DFT results

HSE06 predicts that a pair made of an oxygen-site vacancy and lanthanum replacing hafnium (VO–LaHf) in orthorhombic HfO2 (hafnium oxide) (Pca2_1) (charge 0, spin 1/2, on the O site with 3 Hf at a mean 2.10 Å, about C1 symmetry, nucleus: O with 4 Hf at 2.04 to 2.25 Å, 5.47 Å from the atom with the most spin) (remark: the electron may be partly the host's own) has an isotropic ¹⁷O hyperfine constant A_iso of -8.62 MHz, an anisotropic ¹⁷O hyperfine coupling constant b (A∥ = a + 2b) of -1.46 MHz, a quadrupolar coupling constant χ of oxygen-17 of -1.05 MHz, an asymmetry of the EFG tensor of 0.30, a net unpaired spin inside the atomic Voronoi polyhedron of 0.009 electrons and a PAW-sphere s spin population of the atom of 0.001 electrons. DD-PBE0 on HSE06 geometries predicts that a pair made of silicon replacing aluminum and germanium replacing aluminum (SiAl–GeAl) in alpha-alumina (charge +1, spin 1/2, about C1 symmetry, nucleus: O with 3 Al at 1.84 to 1.94 Å and 1 Ge at 2.14 Å, 2.14 Å from the atom with the most spin) (remark: this charge is never the stable one) has an isotropic ¹⁷O hyperfine constant A_iso of -72.5 MHz, an anisotropic ¹⁷O hyperfine coupling constant b (A∥ = a + 2b) of -12.9 MHz, a quadrupolar coupling constant χ of oxygen-17 of 2.50 MHz and a net unpaired spin inside the atomic Voronoi polyhedron of 0.078 electrons.